Computed values

According to LDA, neutral Vac(Rh) in Hf2RhAu3 (P4mm, #99) (24-atom cell, from the pure elements) has an E_f of 1.86 eV. According to r2SCAN, neutral Vac(Ta) in TaRu5 (C2/c, #15) (36-atom cell, Ru-rich) has an E_f of 3.00 eV. According to PBEsol, neutral Vac(Pb) (site 5 of 7) in Pb7SSe5Te (Cm, #8) (42-atom cell, from the pure elements) has an E_f of 2.13 eV. According to PET-OMAD-S (machine-learned potential), neutral Vac(Ta) (16-fold site) in Ta6Ru7 (R-3m, #166) (52-atom cell, Ta-rich) has an E_f of 2.83 eV. At the mBEEF level, neutral Vac(Te) (site 1 of 7) in Be2Hg5Te7 (Cm, #8) (42-atom cell, from the pure elements) (remark: doubtful: it includes the strain energy of another functional's geometry) shows an E_f of 1.49 eV. According to HSE06, neutral Vac(Sb) in K2LiSb (Cmcm, #63) (32-atom cell, from the pure elements) (remark: doubtful: it includes the strain energy of another functional's geometry) has an E_f of 3.39 eV. At the r2SCAN level, a neutral H interstitial in Pd3Se8 (R-3) (44-atom cell, from the pure elements) shows an E_f of 0.80 eV. At the r2SCAN level, neutral Ga(Sc) (14-fold site) in Sc3Rh4Ga (R-3m, #166) (32-atom cell, from the pure elements) shows an E_f of 0.69 eV.